## InGaZnO4 (indium gallium zinc oxide) (#10), chromium at the gallium position (CrGa), Ga and Zn ordered in rows, charge +1, spin 1, about Cs symmetry, nucleus: In with 6 O at 2.14 to 2.23 Å, 3.61 Å from the atom with the most spin, mean of 2 alike
hybrid DFT (HSE06) results
atomic spin population (Voronoi partitioning): 0.003 electrons
s-orbital spin population in the atom's PAW sphere: 0.001 electrons
integrated p spin density inside the atomic PAW sphere: 0.001 electrons

## elemental silicon-I, tantalum interstitial (Ta_i), charge +2, spin 3/2, about Td symmetry, nucleus: Si with 4 Si at 2.34 to 2.36 Å, 4.83 Å from the atom with the most spin, mean of 4 alike
hybrid DFT (HSE06) results
remark: sensitive to the k-mesh
atomic spin population (Voronoi partitioning): 0.029 electrons
s-orbital spin population in the atom's PAW sphere: 0.003 electrons
integrated p spin density inside the atomic PAW sphere: 0.009 electrons
atomic d spin population ρd (PAW sphere): 0.002 electrons

## α-quartz silicon(IV) oxide (#154), gold interstitial (Au_i), charge +2, spin 1/2, about C2 symmetry, nucleus: Si with 4 O at 1.59 to 1.66 Å, 3.33 Å from the atom with the most spin, mean of 2 alike
r2SCAN on HSE06 geometries results
atomic spin population (Voronoi partitioning): -0.001 electrons

## monoclinic hafnium(IV) oxide (#14), fluorine at the oxygen position (FO), charge 0, spin 1/2, on the O site with 3 Hf at a mean 2.08 Å, about C1 symmetry, nucleus: Hf with 6 O at 2.07 to 2.27 Å and 1 F at 2.21 Å, with the most spin
hybrid DFT (HSE06) results
atomic spin population (Voronoi partitioning): 0.283 electrons
s-orbital spin population in the atom's PAW sphere: 0.002 electrons
integrated p spin density inside the atomic PAW sphere: 0.003 electrons
atomic d spin population ρd (PAW sphere): 0.248 electrons

## zinc-blende carborundum, nitrogen at the carbon position complexed with a carbon vacancy (NC–VC), 3C polytype, charge 0, spin 1/2, about Cs symmetry, nucleus: Si with 2 C at 2.01 to 2.02 Å and 3 Si at 2.37 to 2.64 Å, 2.63 Å from the atom with the most spin
DD-PBE0 on HSE06 geometries results
atomic spin population (Voronoi partitioning): 0.109 electrons

## zinc-blende gallium monoarsenide, arsenic vacancy (VAs), charge +2, spin 1/2, about C3v symmetry, nucleus: As with 4 Ga at 2.45 to 2.46 Å, 6.03 Å from the atom with the most spin, mean of 6 alike
PBEsol on HSE06 geometries results
remark: this charge is never the stable one
atomic spin population (Voronoi partitioning): 0.004 electrons

## monoclinic zirconium(IV) oxide, oxygen interstitial (O_i), charge +1, spin 1/2, about C1 symmetry, nucleus: Zr with 8 O at 2.10 to 2.30 Å, 2.19 Å from the atom with the most spin
DD-PBE0 on HSE06 geometries results
remark: this charge is never the stable one
atomic spin population (Voronoi partitioning): -0.013 electrons

## diamond-cubic germanium, germanium interstitial (Ge_i), at the measured lattice, charge +1, spin 1/2, about Cs symmetry, nucleus: Ge with 5 Ge at 2.41 to 2.82 Å, 5.13 Å from the atom with the most spin
hybrid DFT (HSE06) results
remark: this charge is never the stable one
atomic spin population (Voronoi partitioning): 0.041 electrons
s-orbital spin population in the atom's PAW sphere: 0.005 electrons
integrated p spin density inside the atomic PAW sphere: 0.015 electrons
atomic d spin population ρd (PAW sphere): 0.003 electrons

## Si2N2O (disilicon dinitride oxide) (#36), nitrogen vacancy complexed with a hydrogen interstitial (V_N–H_i), charge +1, spin 1/2, about C1 symmetry, nucleus: Si with 1 O at 1.60 Å and 2 N at 1.69 to 1.71 Å, with the most spin
hybrid DFT (HSE06) results
remark: this charge is never the stable one
atomic spin population (Voronoi partitioning): 0.255 electrons
s-orbital spin population in the atom's PAW sphere: 0.037 electrons
integrated p spin density inside the atomic PAW sphere: 0.081 electrons
atomic d spin population ρd (PAW sphere): 0.017 electrons

## β-Si3N4 (P63/m), Ti on Si's site, charge -1, spin 1/2, about Cs symmetry, nucleus: Si with 4 N at 1.67 to 1.74 Å, 3.13 Å from the atom with the most spin
hybrid DFT (HSE06) results
atomic spin population (Voronoi partitioning): 0.004 electrons
s-orbital spin population in the atom's PAW sphere: 0.002 electrons
integrated p spin density inside the atomic PAW sphere: 0.003 electrons